First-principles data

A neutral Mn vacancy (V_Mn) (next to 3 Ge, 2 Mn and 3 Si) in Mn₁₀Ge₃Si₃ (space group No. 189) (32-atom supercell, elemental reference states) was studied in DFT-r2SCAN, where its E_form equals 1.19 eV. N at the S position (N_S) in AuAg₂S₂ (space group No. 139) (1 out of 10) was studied in PET-OMat-S (machine-learned potential) (remark: doubtful: it includes the strain energy of another functional's geometry), where its substitutional energy equals 3.01 eV. Within r²SCAN+rVV10, the (001) surface of α-Sr2VO4 (space group I4/mmm) (18.9 Å film) is found to have a magnetic moment of 0.14 μB/atom. Within DFT-HSE06, Ca₄Cd₃Ag (space group No. 229) is found to have a longitudinal sound speed in the polycrystalline material of 3.532 km s⁻¹, a transverse acoustic velocity v_T in polycrystalline form of 2.001 km s⁻¹ and a Debye characteristic temperature from elastic data of 217.7 K. Ga substituting for Si (site 1 of 3) in ZrTi2Pt3Si3 (space group P3m1) (1 in 12) was studied in DFT-HSE06 (remark: doubtful: it includes the strain energy of another functional's geometry), where its substitutional energy equals 1.04 eV. Within DFT-r2SCAN, BiInSe₃ (space group No. 62) is found to have a V/N of 28.3 Å³/atom. Within HSE12, fcc PuH₂ (remark: not the ground state) is found to have a mean density of states in a window of roughly ±0.4 eV centred on E_F of 0.461 states/eV per atom, a degree of spin polarisation around E_F of 85.66 % and a largest on-site spin moment of 4.586 μ_B. Within DFT-r2SCAN, a neutral native N interstitial (Nᵢ) in Ti₃GeN (space group No. 63) (30 atoms/cell) is found to have a mean density of states in a window of roughly ±0.4 eV centred on E_F of 0.502 states/eV per atom. Within SevenNet-0 (machine-learned potential), Cu₅Ge (space group No. 12) is found to have an E_form of -0.01 eV per atom. The (010) surface of Pd5Se (space group C2/m) (4.3 Å film) was studied in r²SCAN+D3(BJ), where its vacuum work function equals 4.90 eV. Within DFT-HSE06, the (112̄0) surface of In₃GaTe₄ (space group No. 166) (t_film = 8.6 Å) is found to have a calculated E_g of 0.00 eV. Within DFT-r2SCAN, Rh at the Co position (Rh_Co) (16-fold site) in HfCo₅ (space group No. 216) (1 out of 20) is found to have a mean density of states in a window of roughly ±0.4 eV centred on E_F of 1.009 states/eV per atom, a degree of spin polarisation around E_F of -63.78 %, a net spin magnetic moment per cell of 29.47 μ_B and a largest on-site spin moment of 1.881 μ_B. Ag2Cu4Al (space group R3m) was studied in DFT-PBEsol, where its lowest optical phonon frequency at Γ (imaginary shown as negative) equals 44.65 1/cm. Within r²SCAN+SOC, Te at the Sb position (Te_Sb) (site 1 of 2) in In₃GaSb₄ (space group No. 5) (1 out of 12) (remark: doubtful: it includes the strain energy of another functional's geometry) is found to have a substitutional energy of -0.38 eV. Hf at the Sc position (Hf_Sc) in Sc₂CrSbO₈ (space group No. 65) (1 out of 8) was studied in DFT-r2SCAN, where its lattice parameter along the a axis equals 6.521 Å, its lattice parameter b equals 6.732 Å, its cell length c equals 6.177 Å, its average distance from the dopant site to its 6 nearest neighbors equals 2.067 Å and its ΔV_atom/V_atom equals 0.550 %. Cu₁₄ZnGe (space group No. 38) was studied in DFT-r2SCAN, where its mean density of states in a window of roughly ±0.4 eV centred on E_F equals 0.296 states/eV per atom. Within DFT-PBEsol, Cd at the Al position (Cd_Al) in Ga₂AlN₃ (space group No. 9) (1 out of 6) is found to have a substitutional energy of 5.77 eV. Neutral H in an interstitial position (Hᵢ) in La₂RhAl₄Ge₂ (space group No. 12) (36-atom supercell, elemental reference states) was studied in MACE-MPA-0 (machine-learned potential), where its E_form equals -0.82 eV. Within PET-OMat-S (machine-learned potential), BaSrNiF₆ (space group No. 156) is found to have a V/N of 14.1 Å³/atom. The (100) surface of Ta₂Ni₃ (space group No. 129) (t_film = 7.8 Å) was studied in DFT-PBEsol, where its vacuum work function equals 4.25 eV. Within DFT-r2SCAN, HfN (space group No. 194) is found to have a mean density of states in a window of roughly ±0.2 eV centred on E_F of 0.119 states/eV per atom. Within PET-OMat-S (machine-learned potential), LaIr2GeP (space group P4/nmm) is found to have an E_form of -0.90 eV per atom. Within MGGAC, SrNiGeN (space group No. 129) is found to have a calculated E_g of 0.00 eV. Al at the Sn position (Al_Sn) (9-fold site) in Ba₃In₂Sn₃ (space group No. 11) (1 out of 12) was studied in DFT-PBEsol, where its mean density of states in a window of roughly ±0.4 eV centred on E_F equals 0.451 states/eV per atom.